| formula | space group | system | functional | lowest zone-center optical phonon frequency (negative if imaginary) [1/cm] |
|---|---|---|---|---|
| Zn2SiGeSe6 | R3 | +1.5% uniaxial strain along [0001] | PET-OMat-S+D3(BJ) (machine-learned potential) | 56.95 |
| BrCl | Cmcm | +1% biaxial (100) strain at constant perpendicular cell length | HSE06+D3 | -133.3 |
| Y2AgGa | Amm2 | - | MACE-MPA-0 (machine-learned potential) | 77.66 |
| CdCu2Se3SnTe | Cm | -1% (010) biaxial strain | r2SCAN | 45.22 |